Simulation summary

At the r²SCAN level, BS3Tl3 (space group P21/m, no. 11) shows an electron DOS mass of 0.69 m0, a minimum directional electron effective mass of 0.23 m0, an electron effective mass in the heaviest direction of 1.18 m0, an energy separation to the next conduction band at the CBM of 0.94 eV, a DOS effective mass m_d* for holes of 1.18 m0 and a hole effective mass in the lightest direction of 0.44 m0.
At the r²SCAN level, I2SeSn2 (space group R-3m, no. 166) shows an electron DOS mass of 0.29 m0, a minimum directional electron effective mass of 0.25 m0, an electron effective mass in the heaviest direction of 0.53 m0, an energy separation to the next conduction band at the CBM of 0.79 eV, a DOS effective mass m_d* for holes of 0.26 m0 and a hole effective mass in the lightest direction of 0.22 m0.
According to r2SCAN+D4, antimony selenobromide (space group Pnma, no. 62) has an electron DOS mass of 1.14 m0, a smallest splitting between the lowest and next conduction bands near the conduction band minimum of 0.00 eV, a minimum directional electron effective mass of 0.24 m0, an electron effective mass in the heaviest direction of 0.72 m0, an energy separation to the next conduction band at the CBM of 0.35 eV and a DOS effective mass m_d* for holes of 1.41 m0.
At the r²SCAN level, ordered Ta0.5Nb0.5SeCl (space group Pmn21, no. 31) shows an electron DOS mass of 2.09 m0, a minimum directional electron effective mass of 0.75 m0, an electron effective mass in the heaviest direction of 0.85 m0, an energy separation to the next conduction band at the CBM of 0.09 eV, a DOS effective mass m_d* for holes of 1.46 m0 and a hole effective mass in the lightest direction of 0.50 m0.
According to r²SCAN, I2Te2Th (space group P-1, no. 2) has an electron DOS mass of 2.49 m0, a minimum directional electron effective mass of 0.75 m0, an electron effective mass in the heaviest direction of 3.99 m0, an energy separation to the next conduction band at the CBM of 0.50 eV, a hole density-of-states effective mass (r2SCAN) of 3.87 m0 and a hole effective mass in the lightest direction of 0.86 m0.
According to r2SCAN+rVV10, Cl3In2S (space group R-3m, no. 166) has an electron DOS mass of 0.43 m0, a minimum directional electron effective mass of 0.39 m0, an electron effective mass in the heaviest direction of 0.58 m0, an energy separation to the next conduction band at the CBM of 0.46 eV, a DOS effective mass m_d* for holes of 8.19 m0 and a hole effective mass in the lightest direction of 1.62 m0.
According to r2SCAN+rVV10, AuLi3S2 (space group Ibam, no. 72) has an electron DOS mass of 0.58 m0, a minimum directional electron effective mass of 0.38 m0, an electron effective mass in the heaviest direction of 0.47 m0, an energy separation to the next conduction band at the CBM of 0.78 eV, a DOS effective mass m_d* for holes of 0.70 m0 and a hole effective mass in the lightest direction of 0.21 m0.
According to r²SCAN, chromium nitride (space group P63/mmc, no. 194) has an electron DOS mass of 6.11 m0, a minimum directional electron effective mass of 0.42 m0, an electron effective mass in the heaviest direction of 8.15 m0, an energy separation to the next conduction band at the CBM of 0.15 eV, a DOS effective mass m_d* for holes of 5.72 m0 and a hole effective mass in the lightest direction of 2.63 m0.
According to r2SCAN+rVV10, BaIn2Se4 (space group Pnma) has an electron DOS mass of 0.12 m0, a minimum directional electron effective mass of 0.11 m0, an electron effective mass in the heaviest direction of 0.17 m0, an energy separation to the next conduction band at the CBM of 0.38 eV, a DOS effective mass m_d* for holes of 5.83 m0 and a hole effective mass in the lightest direction of 1.00 m0.
At the r²SCAN level, BaO2Sn (space group C2/c, no. 15) shows an electron DOS mass of 0.67 m0, a minimum directional electron effective mass of 0.34 m0, an electron effective mass in the heaviest direction of 1.42 m0, an energy separation to the next conduction band at the CBM of 1.18 eV, a DOS effective mass m_d* for holes of 2.51 m0 and a hole effective mass in the lightest direction of 1.33 m0.
At the r²SCAN level, O13Si7 (space group P21, no. 4) shows an electron DOS mass of 1.11 m0, a minimum directional electron effective mass of 0.62 m0, an electron effective mass in the heaviest direction of 16 m0, an energy separation to the next conduction band at the CBM of 0.56 eV, a DOS effective mass m_d* for holes of 1.40 m0 and a hole effective mass in the lightest direction of 0.46 m0.
At the r²SCAN level, CaFe2O4-type strontium indate shows an electron DOS mass of 0.27 m0, a minimum directional electron effective mass of 0.26 m0, an electron effective mass in the heaviest direction of 0.30 m0, an energy separation to the next conduction band at the CBM of 1.93 eV, a DOS effective mass m_d* for holes of 15.55 m0 and a hole effective mass in the lightest direction of 2.70 m0.
At the r2SCAN+D3 level, antimony tribromide (space group R3c, no. 161) shows an electron DOS mass of 3.433 m0, a minimum directional electron effective mass of 0.732 m0, an electron effective mass in the heaviest direction of 0.925 m0, an energy separation to the next conduction band at the CBM of 0.56 eV, a DOS effective mass m_d* for holes of 0.582 m0 and a hole effective mass in the lightest direction of 0.607 m0.
According to r2SCAN+rVV10, BrHgRbSe (space group C2221, no. 20) has an electron DOS mass of 0.48 m0, a minimum directional electron effective mass of 0.31 m0, an electron effective mass in the heaviest direction of 2.30 m0, an energy separation to the next conduction band at the CBM of 1.21 eV, a DOS effective mass m_d* for holes of 2.06 m0 and a hole effective mass in the lightest direction of 0.95 m0.
According to r2SCAN+rVV10, Mn2S3Sn (space group P-3m1, no. 164) has an electron DOS mass of 4.98 m0, a minimum directional electron effective mass of 0.93 m0, an electron effective mass in the heaviest direction of 2.21 m0, an energy separation to the next conduction band at the CBM of 0.17 eV, a DOS effective mass m_d* for holes of 1.60 m0 and a hole effective mass in the lightest direction of 0.28 m0.
At the r2SCAN+rVV10 level, 1T-zirconium disulfide (space group P-3m1, no. 164) shows an electron DOS mass of 2.12 m0, a minimum directional electron effective mass of 0.55 m0, an electron effective mass in the heaviest direction of 2.07 m0, an energy separation to the next conduction band at the CBM of 2.35 eV, a DOS effective mass m_d* for holes of 2.90 m0 and a hole effective mass in the lightest direction of 0.34 m0.
According to r²SCAN, ordered LiSn0.5Ge0.5S2 (space group I-42m, no. 121) has an electron DOS mass of 1.82 m0, a minimum directional electron effective mass of 0.30 m0, an electron effective mass in the heaviest direction of 0.91 m0, an energy separation to the next conduction band at the CBM of 0.69 eV, a DOS effective mass m_d* for holes of 2.49 m0 and a hole effective mass in the lightest direction of 0.68 m0.
According to r2SCAN+rVV10, BeMgTe2 (space group I-42d, no. 122) has an electron DOS mass of 0.38 m0, a minimum directional electron effective mass of 0.33 m0, an electron effective mass in the heaviest direction of 0.54 m0, an energy separation to the next conduction band at the CBM of 0.82 eV, a DOS effective mass m_d* for holes of 1.04 m0 and a hole effective mass in the lightest direction of 0.61 m0.
According to r2SCAN+rVV10, KLaHg2Se4 (space group P-3m1) has an electron DOS mass of 0.10 m0, a minimum directional electron effective mass of 0.08 m0, an electron effective mass in the heaviest direction of 0.21 m0, an energy separation to the next conduction band at the CBM of 0.84 eV, a DOS effective mass m_d* for holes of 1.31 m0 and a hole effective mass in the lightest direction of 0.58 m0.
According to r2SCAN+D4, ordered W0.25Mo0.75Se0.5S1.5 (space group P-6m2, no. 187) has an electron DOS mass of 2.61 m0, a smallest splitting between the lowest and next conduction bands near the conduction band minimum of 0.00 eV, a minimum directional electron effective mass of 0.44 m0, an energy separation to the next conduction band at the CBM of 0.00 eV, a DOS effective mass m_d* for holes of 1.49 m0 and a smallest separation ΔE_min to the next band for near-edge hole states of 0.07 eV.
According to r2SCAN+rVV10, AlS2Tl (space group I4/mcm, no. 140) has an electron DOS mass of 0.31 m0, a minimum directional electron effective mass of 0.133 m0, an electron effective mass in the heaviest direction of 0.498 m0, an energy separation to the next conduction band at the CBM of 3.32 eV, a DOS effective mass m_d* for holes of 1.338 m0 and a hole effective mass in the lightest direction of 0.461 m0.
According to r²SCAN, BiIrTe (space group Pca21, no. 29) has an electron DOS mass of 1.83 m0, a r2SCAN conduction-band effective mass in the lightest direction of 0.87 m0, a r²SCAN conduction-band effective mass in the heavy-mass direction of 1.15 m0, an energy separation to the next conduction band at the CBM of 0.26 eV, a DOS effective mass m_d* for holes of 1.39 m0 and a hole effective mass in the lightest direction of 0.23 m0.
According to r²SCAN, rubidium zirconate (space group C2/m, no. 12) has an electron DOS mass of 0.81 m0, a minimum directional electron effective mass of 0.65 m0, an electron effective mass in the heaviest direction of 0.79 m0, an energy separation to the next conduction band at the CBM of 0.69 eV, a DOS effective mass m_d* for holes of 1.96 m0 and a hole effective mass in the lightest direction of 1.18 m0.
According to r2SCAN+rVV10, wurtz-stannite AgCd2GaSe4 (space group Pmn21, no. 31) has an electron DOS mass of 0.10 m0, a minimum directional electron effective mass of 0.10 m0, an electron effective mass in the heaviest direction of 0.11 m0, an energy separation to the next conduction band at the CBM of 1.43 eV, a DOS effective mass m_d* for holes of 1.10 m0 and a hole effective mass in the lightest direction of 0.40 m0.